First-principles data

When neutral antisite Sn on the In sublattice (site 3 of 3) in monoclinic Sn3In3Au4Sb2 [Cm, #8] (supercell of 36 atoms) is calculated with r2SCAN, the mean outward shift of the defect site's first shell of neighbours is 0.022 Å and the largest shift of a host atom is 0.073 Å.